compound; case; theory; result
gaseous Al(O2CH)3; name: tris(formato)aluminium; ωB97M-V//ωB97X-D3(BJ); "O 2p contribution to the orbital from which the electron is removed in vertical ionisation 99 %; RMS radius of the vertically ionized orbital 2.0 Å"
gaseous Ge(OH)3; name: trihydroxogermanium; ωB97M-V//ωB97X-D3(BJ); "O 2p contribution to the orbital from which the electron is removed in vertical ionisation 40 %; Ge 4s contribution to the orbital from which the electron is removed in vertical ionisation 29 %; Ge 4p contribution to the orbital from which the electron is removed in vertical ionisation 23 %; proportion of the orbital losing an electron on vertical ionization that is not described by the free atoms' occupied shells 5 %; RMS radius of the vertically ionized orbital 1.7 Å"
gaseous SnH(OH)3; name: hydridotrihydroxotin; ωB97M-V//ωB97X-D3(BJ); "O 2p contribution to the orbital from which the electron is removed in vertical ionisation 82 %; H 1s contribution to the orbital from which the electron is removed in vertical ionisation 15 %; RMS radius of the vertically ionized orbital 2.0 Å"
gaseous GaH2(OEt); name: ethoxodihydridogallium; ωB97M-V//ωB97X-D3(BJ); "O 2p contribution to the orbital from which the electron is removed in vertical ionisation 69 %; C 2p contribution to the orbital from which the electron is removed in vertical ionisation 15 %; H 1s contribution to the orbital from which the electron is removed in vertical ionisation 7 %; Ga 4p contribution to the orbital from which the electron is removed in vertical ionisation 5 %; RMS radius of the vertically ionized orbital 1.4 Å"
gaseous Ca(OH)2; name: dihydroxocalcium; ωB97M-V//ωB97X-D3(BJ); "O 2p contribution to the orbital from which the electron is removed in vertical ionisation 98 %; RMS radius of the vertically ionized orbital 2.2 Å"
gaseous AlCl2(OtBu); name: (tert-butoxo)dichloroaluminium; ωB97M-V//ωB97X-D3(BJ); "O 2p contribution to the orbital from which the electron is removed in vertical ionisation 54 %; C 2p contribution to the orbital from which the electron is removed in vertical ionisation 31 %; H 1s contribution to the orbital from which the electron is removed in vertical ionisation 5 %; RMS radius of the vertically ionized orbital 1.7 Å"
gaseous Bi(OtBu)3; name: tris(tert-butoxo)bismuth; ωB97M-V//ωB97X-D3(BJ); "O 2p contribution to the orbital from which the electron is removed in vertical ionisation 61 %; C 2p contribution to the orbital from which the electron is removed in vertical ionisation 15 %; Bi 6p contribution to the orbital from which the electron is removed in vertical ionisation 10 %; Bi 6s contribution to the orbital from which the electron is removed in vertical ionisation 7 %; RMS radius of the vertically ionized orbital 2.4 Å"
gaseous SiF3(OtBu); name: (tert-butoxy)trifluorosilane; ωB97M-V//ωB97X-D3(BJ); "O 2p contribution to the orbital from which the electron is removed in vertical ionisation 44 %; C 2p contribution to the orbital from which the electron is removed in vertical ionisation 40 %; H 1s contribution to the orbital from which the electron is removed in vertical ionisation 7 %; RMS radius of the vertically ionized orbital 1.7 Å"